DFT results

Calculations on a-TaTiOx (Ta:Ti = 71:29) with r2SCAN+rVV10 (remark: a learned potential made the glass) yield a Cahill-Pohl minimum thermal conductivity at 300 K of 0.82 W/(m K), a Cahill-Pohl minimum thermal conductivity at high temperature of 0.89 W/(m K), a longitudinal speed of sound of 4.35 km/s and a transverse speed of sound of 2.33 km/s.